HfS2(P-3m1):Nb_Hf 2.08%, 3.1×10²⁰ cm⁻³, bulk layered crystal, periodic array of neutral dopants, at the undoped r2SCAN+rVV10 lattice, site symmetry 2/m, no spin-orbit coupling
functional: TASK on r²SCAN+rVV10 geometries
remark: not checked against measurements; another form is close in energy, and other methods may prefer it
fraction of the conduction band edge state on niobium: 6.6 %
conduction-band-edge spin splitting ΔEc (minority − majority): -0.057 eV